Simulation summary

Sc₃Os₄In (Im3̄m) / r2SCAN / volume per atom: 16.5 Å³/atom
Zn₂InNS₂ (Imm2) / r²SCAN+rVV10 / volume per atom: 17.9 Å³/atom
Cs₆ZnTl₆Ge₆ (R3̄) / PBEsol / bulk modulus K: 8 GPa
LiCaPbInSe₄ (Imma), (121) surface plane / r2SCAN / specific surface energy: 0.39 J/m^2
LaTa₃O₉ (Pmmm), start: r²SCAN, carriers: electrons / G₀W₀@r²SCAN, with spin-orbit coupling where it matters, at 300 K / G0W0 electron density-of-states effective mass: 1.27 mₑ
chalcopyrite copper aluminum disulfide, temperature: 300 / r2SCAN / r2SCAN Boltzmann-transport lattice thermal conductivity κ_l along the best-conducting direction at 300 K: 7.12 W m-1 K-1 / isotopically pure average lattice thermal conductivity at 300 K (r2SCAN, BTE): 7.07 W m-1 K-1 / four-phonon scattering fraction for heat-carrying modes at 300 K from the Boltzmann transport equation with r2SCAN: 14.7 % / κ-weighted median phonon MFP (r2SCAN, BTE, 300 K): 312.9 nm / BTE-calculated LTC along the a axis at 300 K using r2SCAN: 7.12 W m-1 K-1 / lattice contribution to the thermal conductivity along b at 300 K (Boltzmann transport, r2SCAN meta-GGA): 7.12 W m-1 K-1
BaSr₃Ti₄O₁₂ (I4mm) / HSE06 / κ_ph(300 K) along a from HSE06 Boltzmann transport calculations: 4.81 W m-1 K-1 / lattice thermal conductivity along the b axis at 300 K from the Boltzmann transport equation with HSE06: 4.81 W m-1 K-1 / lattice thermal cond. κ_latt ∥ c (T = 300 K, HSE06, Boltzmann eq.): 2.96 W m-1 K-1 / MFP below which phonons contribute 50% of κ_lat at 300 K (HSE06, BTE): 1.9 nm / average lattice thermal conductivity without isotope scattering at 300 K from the Boltzmann transport equation using HSE06: 4.20 W m-1 K-1 / Γ_4ph/Γ_total of heat-carrying modes (300 K, BTE, HSE06): 19.0 %
Sc₃P₂S (P6₃/mmc) / r2SCAN / bulk resistivity times mean free path, ρ_0λ: 24.8 10⁻¹⁶ Ω m² / ρλ along the best axis: 17.6 10⁻¹⁶ Ω m² / ρλ along the worst axis: 137.2 10⁻¹⁶ Ω m² / current spin polarisation (positive for majority spin): 0.00 %
ZrNbRu₄InSn (P4/mmm) / r²SCAN+rVV10 / crystal density: 10.56 g/cc / E_hull (compound itself excluded from the hull): 7 meV atom⁻¹ / cohesive energy: 6.22 eV atom⁻¹
CuGe₂P₃ (Cc), temperature: 600, bands: hse06, carriers: electrons, doping: 19 / strained cells' levels (r²SCAN, without spin-orbit coupling) / conduction-band deformation potential: 3.2 eV
Hf₂O (P3̄1m) / phonons alone in r²SCAN, at 300 K / electron mean free path λ at 300 K (r2SCAN): 9.3 nm
chalcopyrite MgSnSb₂, temperature: 600, bands: hse06, carriers: holes, doping: 19 / phonons at Γ and the response to a field (r²SCAN+rVV10) / AMSET input static dielectric constant ε_0: 13.6 / effective polar optical phonon energy: 24 meV
LiIrSn₄ (I4/mcm) / r²SCAN+rVV10 / current spin polarisation (positive for majority spin): 0.00 % / rms Fermi velocity: 4.69 10⁵ m/s / smallest principal value of the plasma frequency tensor: 1.86 eV / bulk resistivity times mean free path, ρ_0λ: 41.2 10⁻¹⁶ Ω m² / ρλ along the best axis: 22.6 10⁻¹⁶ Ω m² / ρλ along the worst axis: 70.2 10⁻¹⁶ Ω m²
FeCo₂Si₆ (P3̄m1) / r2SCAN / E_p,mid/E_p,max of the three principal plasma energies: 0.85 / total solar absorptance of a smooth, flat surface: 39 % / visible light transmittance of a film 10 nm thick: 60 % / −Re(ε)/Im(ε) at a wavelength of 555 nm: 0.00 / optical reflectivity at a wavelength of 555 nm: 27 % / difference in reflectivity between polarization directions at a wavelength of 555 nm: 1 points
zinc-blende scandium nitride / r2SCAN / magnetic moment per atom: 0.00 μB/atom
KPaO₃ (R3̄c) / r²SCANh / formation enthalpy: -3.40 eV atom⁻¹
PbTa2O6 (R-3m) / HSE06 / computed E_g (direct): 4.66 eV
Ho2Al (Pnma) / r2SCAN / bulk modulus K: 59 GPa
PtSe2 (R-3m) / HSE06+D3 / computed E_gap: 0.32 eV [experiment: PtSe2 (1T, P-3m1): band gap = 0.62 eV (film, bilayer, scanning tunneling spectroscopy)]
SmMoO₃ (Pnma) / r²SCAN+U (remark: 4f moments left out) / largest site-resolved magnetic moment: 1.68 Bohr magnetons / magnetic polarization J: 0.00 T / FM stabilisation energy against the most favourable competing order: -67.1 meV per magnetic atom
Cs₂Rb₂Mg₃Br₄Cl₆ (Cmce) / HSE06 / computed E_gap: 5.80 eV
Li2BeSiO4 (C2221) / r2SCAN / magnetic moment per atom: 0.00 μB/atom
NaPbLaTe₃ (Imm2), temperature: 600, bands: hse06, carriers: holes, doping: 19 / perturbation theory (r²SCAN) / high-frequency dielectric constant ε_∞ used in the AMSET calculation: 9.3
RuBe₃ (P2₁/c), (103) surface plane / r2SCAN / specific surface energy: 2.82 J/m^2